Relaxed structures from a DFT study of Sn on Si's site at the Si core of the 90° Shockley partial in SiC (F-43m)

They can include metastable forms and reference structures, such as a clean host or a free molecule. Learned potentials proposed many of the starting structures, and made any amorphous part.

The defect in the dipole's cell (C288Si287Sn, charge -2), relaxed in r2SCAN:
576
Lattice="15.0888 -15.1411 0.0158 16.9147 15.1411 -0.0209 0 0 12.3218" pbc="T T T"
Si 17.459 -12.284 0.012
C 12.055 -10.419 0.012
Si 13.835 -9.778 0.01
C 8.444 -7.884 0.018
C 13.823 -7.887 0.007
Si 15.607 -7.252 0.006
C 15.645 -5.367 0.006
C 20.924 -5.377 0.005
Si 22.694 -4.781 0.021
Si 6.602 -4.695 0.012
Si 17.429 -4.73 0.003
C 22.75 -2.897 0.024
C 27.841 -2.917 0.007
C 6.527 -2.801 0.01
C 17.54 -2.844 0
Si 2.854 -2.199 0.004
C 2.611 -0.31 0.032
C 14.309 -0.314 -0.001
Si 0.808 0.321 0.004
Si 6.058 0.358 0.018
C 16.29 2.214 -0.004
C 27.266 2.157 0.006
Si 18.088 2.843 -0.006
Si 29.042 2.829 -0.005
Si 12.84 2.9 -0.003
C 18.16 4.737 0
C 23.551 4.683 0.029
C 12.874 4.768 0.004
Si 25.351 5.331 0.006
Si 14.638 5.376 0.001
Si 19.954 5.354 0.005
C 9.339 7.247 -0.005
C 14.638 7.256 0.005
C 19.969 7.255 0.003
Si 11.104 7.853 0.018
Si 16.402 7.885 -0.001
Si 21.758 7.887 0.008
C 11.079 9.716 0.047
C 16.359 9.774 -0.005
C 21.73 9.791 -0.002
Si 12.824 10.354 0.005
Si 18.122 10.406 -0.008
Si 14.465 12.907 -0.018
Si 10.933 0.505 0.129
Si 23.541 2.758 0.065
Si 24.518 -2.321 0.171
C 25.056 -0.498 0.606
Si 8.838 0.553 1.144
C 9.493 -2.775 1.303
C 26.591 -0.494 1.317
C 8.458 2.356 1.449
C 13.051 -12.937 1.548
C 14.738 -10.408 1.549
C 20.032 -10.367 1.53
Si 16.505 -9.769 1.548
C 11.13 -7.891 1.548
C 16.49 -7.886 1.546
C 21.773 -7.876 1.536
Si 12.929 -7.253 1.549
Si 23.544 -7.289 1.549
Si 18.258 -7.247 1.543
C 12.968 -5.356 1.548
C 18.29 -5.368 1.543
Si 9.386 -4.676 1.486
Si 14.773 -4.728 1.545
Si 20.061 -4.747 1.545
C 20.148 -2.866 1.539
C 3.781 -2.822 1.543
C 14.884 -2.839 1.547
Si 11.367 -2.154 1.5
Si 16.698 -2.202 1.54
C 22.173 -0.378 1.49
C 16.945 -0.317 1.525
Si 18.764 0.314 1.496
Si 30.171 0.311 1.512
C 3.262 2.227 1.534
C 13.661 2.224 1.539
C 18.968 2.203 1.528
Si 15.438 2.849 1.538
Si 20.796 2.806 1.533
Si 4.986 2.903 1.516
Si 10.217 2.961 1.52
C 15.503 4.739 1.541
C 20.851 4.711 1.543
C 26.245 4.665 1.54
C 10.227 4.808 1.536
Si 6.697 5.41 1.504
Si 11.999 5.386 1.543
Si 17.281 5.365 1.54
C 17.29 7.259 1.541
Si 13.75 7.873 1.547
Si 19.069 7.885 1.541
C 13.712 9.75 1.548
C 19.03 9.782 1.535
Si 15.459 10.393 1.536
Si 20.806 10.419 1.533
C 15.364 12.28 1.524
Si 17.101 12.929 1.523
C 16.885 14.82 1.519
Si 14.813 -12.295 1.551
Si 11.13 -9.804 1.553
Si 7.546 -7.233 1.559
C 23.539 -5.442 1.558
C 7.548 -5.295 1.551
Si 25.288 -4.836 1.625
Si 21.919 -2.267 1.553
Si 26.961 -2.33 1.555
Si 5.548 -2.161 1.552
C 5.331 -0.266 1.612
C 11.774 -0.293 1.581
Si 3.478 0.341 1.565
Si 13.52 0.329 1.554
Si 26.265 2.729 1.553
Si 22.656 5.328 1.568
C 11.991 7.248 1.556
C 22.667 7.251 1.55
C 25.26 -2.993 1.715
C 24.384 2.109 1.657
Si 23.917 0.235 1.868
C 9.147 -0.1 2.882
Sn 8.504 -2.116 3.031
C 29.277 -0.338 3.012
Si 21.338 0.272 3.019
Si 27.399 0.265 2.964
Si 7.585 2.96 3.007
C 7.58 4.812 3.04
C 15.715 -12.928 3.09
Si 17.465 -12.286 3.093
C 12.05 -10.425 3.089
C 17.396 -10.404 3.087
Si 13.833 -9.781 3.088
Si 19.15 -9.758 3.08
C 8.443 -7.884 3.097
C 13.822 -7.89 3.087
C 19.13 -7.887 3.082
Si 15.605 -7.254 3.085
Si 20.892 -7.268 3.079
Si 10.238 -7.23 3.085
C 15.644 -5.368 3.084
C 20.9 -5.412 3.084
C 10.258 -5.301 3.073
Si 22.664 -4.841 3.092
Si 6.606 -4.682 3.098
Si 12.083 -4.704 3.086
Si 17.429 -4.73 3.082
C 22.674 -3.016 3.089
C 27.845 -2.903 3.103
C 6.423 -2.764 3.102
C 12.163 -2.805 3.095
C 17.537 -2.848 3.079
Si 2.848 -2.202 3.091
Si 14.031 -2.19 3.089
Si 19.322 -2.219 3.076
C 2.62 -0.309 3.089
C 14.309 -0.31 3.109
C 19.55 -0.332 3.056
Si 0.82 0.322 3.072
Si 16.113 0.321 3.084
Si 10.916 0.383 3.087
C 16.294 2.212 3.077
C 21.662 2.16 3.096
C 27.242 2.162 3.065
C 5.83 2.346 3.066
C 11.041 2.267 3.059
Si 18.092 2.839 3.073
Si 29.03 2.819 3.061
Si 12.812 2.866 3.075
C 12.858 4.746 3.083
C 18.162 4.734 3.078
C 23.549 4.683 3.129
Si 25.351 5.328 3.087
Si 9.347 5.405 3.072
Si 14.629 5.365 3.082
Si 19.956 5.352 3.083
C 14.632 7.248 3.085
C 9.338 7.258 3.082
C 19.969 7.255 3.081
Si 11.108 7.849 3.102
Si 16.398 7.88 3.081
Si 21.758 7.886 3.086
C 11.088 9.702 3.129
C 16.355 9.77 3.077
C 21.731 9.798 3.077
Si 12.824 10.358 3.094
Si 18.117 10.402 3.075
C 18.012 12.293 3.066
Si 14.46 12.916 3.057
Si 6.018 0.49 3.219
Si 23.53 2.76 3.186
Si 24.353 -2.345 3.268
C 23.847 -0.513 3.73
Si 8.125 0.554 4.254
C 22.307 -0.499 4.404
C 26.734 -0.381 4.549
C 13.037 -12.941 4.623
Si 14.807 -12.3 4.628
C 14.734 -10.412 4.629
C 20.031 -10.364 4.629
Si 11.149 -9.782 4.63
Si 16.503 -9.772 4.627
C 11.14 -7.878 4.625
C 16.487 -7.889 4.625
C 21.776 -7.875 4.62
Si 18.255 -7.251 4.622
Si 23.545 -7.279 4.637
Si 7.545 -7.235 4.64
Si 12.934 -7.249 4.625
C 12.972 -5.355 4.622
C 18.285 -5.375 4.623
C 23.541 -5.425 4.644
C 7.546 -5.302 4.635
Si 20.055 -4.76 4.622
Si 14.775 -4.728 4.625
C 20.134 -2.889 4.62
C 3.764 -2.841 4.641
C 14.89 -2.844 4.623
Si 21.901 -2.323 4.611
Si 26.956 -2.272 4.633
Si 16.7 -2.202 4.619
C 16.947 -0.318 4.621
Si 3.417 0.334 4.649
Si 13.455 0.338 4.647
Si 18.745 0.317 4.603
Si 30.15 0.308 4.572
C 3.256 2.228 4.622
C 13.649 2.224 4.62
C 18.956 2.208 4.617
C 8.438 2.353 4.556
Si 15.435 2.845 4.617
Si 20.777 2.82 4.621
Si 26.336 2.807 4.638
Si 4.983 2.908 4.618
Si 10.206 2.911 4.597
C 15.5 4.736 4.621
C 20.843 4.721 4.628
C 26.279 4.71 4.623
C 10.22 4.776 4.609
Si 22.648 5.339 4.65
Si 6.699 5.407 4.593
Si 11.991 5.373 4.625
Si 17.28 5.362 4.619
C 11.988 7.239 4.638
C 17.288 7.254 4.621
C 22.664 7.257 4.632
Si 13.749 7.866 4.627
Si 19.067 7.88 4.621
C 13.713 9.742 4.628
C 19.026 9.774 4.616
Si 15.459 10.394 4.617
Si 20.8 10.41 4.619
C 15.363 12.285 4.604
Si 17.101 12.93 4.605
C 16.886 14.823 4.585
Si 25.297 -4.825 4.684
Si 9.383 -4.687 4.652
C 25.275 -2.974 4.74
Si 5.515 -2.163 4.652
Si 11.325 -2.159 4.676
C 5.16 -0.289 4.685
C 11.593 -0.267 4.694
C 24.556 2.142 4.742
C 9.481 -2.791 4.776
Si 24.986 0.261 4.954
C 7.839 -0.283 5.957
Si 21.511 0.263 6.049
Si 8.34 -2.147 6.142
C 19.64 -0.335 6.102
C 29.359 -0.341 6.127
Si 27.564 0.264 6.082
C 21.693 2.161 6.138
C 5.878 2.256 6.144
Si 7.59 2.947 6.106
C 7.578 4.801 6.131
Si 9.347 5.392 6.148
Si 14.465 12.906 6.145
C 15.709 -12.928 6.171
Si 17.459 -12.284 6.172
C 12.054 -10.419 6.171
C 17.395 -10.399 6.168
Si 13.835 -9.778 6.17
Si 19.148 -9.741 6.162
C 8.444 -7.886 6.18
C 13.823 -7.887 6.167
C 19.135 -7.869 6.162
Si 10.246 -7.254 6.173
Si 15.606 -7.252 6.166
Si 20.902 -7.248 6.161
C 10.282 -5.355 6.169
C 15.645 -5.367 6.165
C 20.924 -5.377 6.166
Si 22.694 -4.781 6.182
Si 6.601 -4.697 6.176
Si 12.1 -4.72 6.169
Si 17.429 -4.73 6.163
C 22.75 -2.897 6.184
C 27.841 -2.918 6.169
C 6.524 -2.802 6.171
C 12.222 -2.829 6.175
C 17.54 -2.844 6.16
Si 2.853 -2.199 6.182
Si 14.049 -2.201 6.169
Si 19.333 -2.215 6.151
C 2.611 -0.309 6.196
C 14.307 -0.315 6.165
Si 0.808 0.321 6.167
Si 16.104 0.323 6.152
Si 6.06 0.357 6.176
C 16.289 2.213 6.159
C 27.266 2.156 6.167
C 11.078 2.347 6.152
Si 18.087 2.842 6.155
Si 23.541 2.757 6.226
Si 29.042 2.829 6.155
Si 12.835 2.896 6.16
C 18.16 4.736 6.162
C 23.551 4.683 6.191
C 12.871 4.765 6.165
Si 25.351 5.331 6.167
Si 14.636 5.374 6.163
Si 19.953 5.354 6.166
C 9.339 7.246 6.158
C 14.637 7.255 6.167
C 19.968 7.255 6.164
Si 11.104 7.853 6.18
Si 16.401 7.885 6.162
Si 21.757 7.886 6.169
C 11.079 9.716 6.208
C 16.358 9.773 6.158
C 21.729 9.79 6.159
Si 12.824 10.354 6.167
Si 18.121 10.406 6.157
C 18.014 12.296 6.153
Si 24.518 -2.321 6.332
Si 10.927 0.497 6.298
C 25.056 -0.498 6.767
Si 8.827 0.507 7.327
C 26.59 -0.494 7.478
C 9.418 -2.742 7.639
C 8.454 2.323 7.625
C 13.052 -12.938 7.708
Si 14.813 -12.295 7.711
C 14.738 -10.409 7.709
C 20.031 -10.366 7.691
Si 11.132 -9.809 7.715
Si 16.505 -9.77 7.708
C 11.134 -7.9 7.712
C 16.49 -7.887 7.706
C 21.773 -7.876 7.699
Si 12.932 -7.257 7.711
Si 23.543 -7.289 7.711
Si 7.547 -7.233 7.721
Si 18.258 -7.247 7.703
C 12.972 -5.36 7.711
C 18.29 -5.368 7.703
C 23.538 -5.442 7.719
C 7.552 -5.3 7.711
Si 9.375 -4.67 7.68
Si 14.776 -4.73 7.707
Si 20.061 -4.746 7.705
C 20.149 -2.866 7.699
C 3.82 -2.812 7.719
C 14.892 -2.841 7.711
Si 21.919 -2.267 7.714
Si 26.96 -2.33 7.716
Si 11.352 -2.154 7.692
Si 16.702 -2.203 7.702
Si 5.61 -2.145 7.734
C 22.174 -0.378 7.651
C 16.947 -0.317 7.686
Si 3.483 0.343 7.725
Si 13.515 0.327 7.721
Si 18.765 0.314 7.658
Si 30.171 0.311 7.673
C 3.262 2.228 7.694
C 13.657 2.221 7.701
C 18.969 2.203 7.689
Si 26.265 2.728 7.715
Si 15.436 2.848 7.7
Si 20.796 2.807 7.694
Si 4.985 2.904 7.676
Si 10.209 2.948 7.684
C 15.502 4.738 7.703
C 20.851 4.713 7.704
C 26.245 4.664 7.701
C 10.223 4.798 7.698
Si 22.656 5.33 7.73
Si 6.696 5.41 7.669
Si 11.994 5.38 7.705
Si 17.281 5.367 7.702
C 11.989 7.244 7.717
C 17.293 7.261 7.702
C 22.669 7.253 7.711
Si 13.749 7.871 7.708
Si 19.073 7.89 7.702
C 13.711 9.749 7.71
C 19.039 9.788 7.698
Si 15.459 10.393 7.699
Si 20.82 10.43 7.699
C 15.363 12.279 7.687
Si 17.1 12.929 7.688
C 16.884 14.82 7.681
Si 25.287 -4.836 7.786
C 5.34 -0.257 7.774
C 11.768 -0.298 7.751
C 24.384 2.109 7.818
C 25.26 -2.994 7.876
Si 23.917 0.235 8.029
C 9.1 -0.273 9.056
Si 27.399 0.265 9.125
C 17.395 -10.403 9.248
Si 13.834 -9.784 9.249
Si 19.149 -9.757 9.241
C 13.825 -7.894 9.248
C 19.129 -7.886 9.243
Si 15.607 -7.256 9.246
Si 20.89 -7.266 9.24
Si 10.242 -7.237 9.247
C 15.648 -5.37 9.245
C 20.899 -5.411 9.245
C 10.265 -5.314 9.234
Si 12.088 -4.709 9.248
Si 17.431 -4.731 9.243
C 22.674 -3.015 9.25
C 17.542 -2.848 9.24
Si 19.324 -2.219 9.237
Si 8.611 -2.105 9.186
C 2.624 -0.307 9.249
C 19.552 -0.331 9.216
C 29.276 -0.338 9.173
Si 0.822 0.323 9.232
Si 16.115 0.321 9.245
Si 21.339 0.273 9.18
C 11.023 2.242 9.219
C 16.296 2.213 9.238
C 27.242 2.161 9.226
C 5.826 2.352 9.229
Si 18.094 2.841 9.233
Si 29.031 2.817 9.222
Si 12.801 2.853 9.236
Si 7.583 2.951 9.173
C 12.852 4.737 9.244
C 18.166 4.738 9.239
C 7.58 4.806 9.201
Si 25.352 5.328 9.248
Si 9.345 5.402 9.233
Si 14.626 5.361 9.243
Si 19.961 5.359 9.244
C 14.631 7.245 9.246
C 9.337 7.255 9.242
C 19.979 7.267 9.242
Si 16.399 7.881 9.242
Si 21.773 7.904 9.247
C 16.358 9.771 9.238
C 21.763 9.83 9.238
Si 18.123 10.405 9.236
C 18.021 12.296 9.227
Si 14.458 12.915 9.218
C 15.715 -12.928 9.25
Si 17.465 -12.285 9.254
C 12.052 -10.43 9.251
C 8.444 -7.886 9.259
Si 22.663 -4.84 9.252
Si 6.656 -4.638 9.257
C 27.843 -2.904 9.264
C 12.178 -2.81 9.257
C 6.645 -2.67 9.256
Si 2.865 -2.198 9.251
Si 14.039 -2.193 9.251
C 14.311 -0.312 9.27
Si 10.88 0.349 9.25
C 21.663 2.161 9.257
Si 23.531 2.76 9.347
C 23.549 4.683 9.29
Si 11.107 7.847 9.262
C 11.088 9.7 9.29
Si 12.823 10.357 9.255
Si 24.352 -2.345 9.429
Si 6.019 0.501 9.378
C 23.848 -0.513 9.891
Si 8.114 0.514 10.411
C 22.307 -0.498 10.565
C 26.734 -0.382 10.71
Si 30.15 0.308 10.732
C 8.443 2.327 10.707
C 16.886 14.823 10.745
C 13.038 -12.941 10.784
Si 14.807 -12.301 10.79
C 14.735 -10.413 10.791
C 20.03 -10.362 10.79
Si 11.15 -9.786 10.791
Si 16.503 -9.773 10.788
C 11.144 -7.886 10.783
C 16.487 -7.889 10.787
C 21.774 -7.873 10.779
Si 12.937 -7.252 10.785
Si 18.255 -7.251 10.784
Si 23.544 -7.278 10.797
Si 7.547 -7.233 10.8
C 12.977 -5.36 10.781
C 18.286 -5.375 10.785
C 23.541 -5.425 10.805
C 7.552 -5.302 10.795
Si 20.056 -4.759 10.783
Si 25.296 -4.825 10.845
Si 9.373 -4.671 10.779
Si 14.78 -4.73 10.784
C 20.135 -2.888 10.781
C 3.803 -2.83 10.786
C 14.899 -2.846 10.781
C 9.412 -2.741 10.756
Si 21.902 -2.323 10.772
Si 26.955 -2.272 10.793
Si 11.312 -2.155 10.808
Si 16.705 -2.203 10.779
Si 5.576 -2.146 10.791
C 5.165 -0.282 10.844
C 16.95 -0.318 10.78
Si 3.42 0.335 10.809
Si 13.453 0.338 10.803
Si 18.746 0.318 10.763
C 3.255 2.229 10.784
C 13.648 2.223 10.779
C 18.957 2.209 10.777
Si 15.435 2.845 10.776
Si 20.778 2.822 10.782
Si 26.336 2.807 10.799
Si 4.981 2.91 10.781
Si 10.204 2.905 10.757
C 15.501 4.737 10.781
C 20.845 4.724 10.788
C 26.28 4.709 10.784
C 10.218 4.772 10.768
Si 22.649 5.342 10.81
Si 6.697 5.409 10.751
Si 11.99 5.37 10.786
Si 17.282 5.364 10.779
C 11.987 7.237 10.798
C 17.292 7.257 10.781
C 22.667 7.261 10.792
Si 13.749 7.865 10.787
Si 19.072 7.885 10.781
C 13.713 9.741 10.788
C 19.036 9.781 10.775
Si 15.459 10.395 10.776
Si 20.815 10.421 10.776
C 15.362 12.285 10.762
Si 17.101 12.93 10.761
C 25.275 -2.973 10.901
C 11.589 -0.268 10.85
C 24.556 2.141 10.903
Si 24.986 0.261 11.115
C 7.836 -0.28 12.127
Si 8.342 -2.142 12.218
Si 21.512 0.263 12.21
Si 27.564 0.264 12.243
C 15.709 -12.928 12.332
C 17.395 -10.399 12.33
Si 19.147 -9.74 12.323
C 19.135 -7.869 12.324
Si 10.246 -7.252 12.32
Si 20.902 -7.248 12.321
C 10.283 -5.352 12.3
Si 12.101 -4.719 12.319
C 12.224 -2.828 12.308
Si 14.051 -2.2 12.316
Si 19.334 -2.215 12.313
C 19.64 -0.335 12.263
C 29.359 -0.341 12.288
Si 16.105 0.324 12.31
C 21.693 2.161 12.299
C 5.879 2.257 12.305
C 11.086 2.355 12.309
Si 7.591 2.951 12.254
C 7.577 4.804 12.282
Si 9.347 5.394 12.306
C 18.015 12.297 12.303
